## aqueous [PdCl3(H2O)]⁻, square planar, singlet
B3LYP-D4/C-PCM with no outer waters results
shortest Pd–Cl bond distance: 2.299 Å
greatest distance from Pd to a bonded Cl atom: 2.344 Å
r(Pd–O_water): 2.124 Å